Calculated properties

monoclinic (P21/c) Hf0.5Zr0.5O2 with S on 3.12% of the anion sites, stress-free, one quasi-random Hf16Zr16O62S2 cell
functional: PBEsol
remark: not checked against measurements
average ion-clamped dielectric constant ε∞: 5.42

tetragonal (P42/nmc) ZrO2:Ta,N with Ta at a cation-site fraction of 6.25% and N at an anion-site fraction of 3.12%, fully relaxed Zr30Ta2O62N2 supercell, one special quasi-random structure
functional: r2SCAN+rVV10
remark: not checked against measurements
average ion-clamped dielectric constant ε∞: 5.22